DFT results

We ran RPBE//r²SCAN+rVV10 on the reaction O-Sn(tBu)(NMe2)2* + NH3 → O-Sn(tBu)(NH2)(NMe2)* + HNMe2 (co-reactant's ligand exchange; following O-H* + Sn(tBu)(NMe2)3 → O-Sn(tBu)(NMe2)2* + HNMe2; the grafted Sn is bonded to one O of the surface) on α-cristobalite SiO2(101) with 4.9 single silanols per nm² (1.63 nm² cell) (remark: r2SCAN+rVV10 missed its lab check on barriers; a lower path may exist) and found that its activation barrier (from the adsorbed state) is 1.12 eV, its transition-state energy (relative to the separated reactants) is 0.81 eV and its reverse barrier (from the adsorbed products) is 1.26 eV.